| formula | theory | length of the newly formed V–I bond in the first product [Å] | Mayer bond index for the V-I bond formed in the first product | Hirshfeld partial charge on the V atom of the first product [e] | H–Cl internuclear separation for the new bond in the second-listed product [Å] | Mayer bond order (MBO) of the newly formed H–Cl bond in the second product |
|---|---|---|---|---|---|---|
| gas-phase reaction VOCl3 + HI → VOCl2I + HCl | ωB97X-D3(BJ) | 2.47 | 1.25 | 0.39 | 1.28 | 0.99 |